Computed values

Na4Al3Ge3O12Cl (P-43n) by r2SCAN shifted to the HSE06 gap -> onset of direct absorption at 10 per μm 6.91 eV, direct absorption at 589 nm 0.00 per μm, efficiency of an ideal solar cell 0.5 μm thick by direct absorption 0.0 %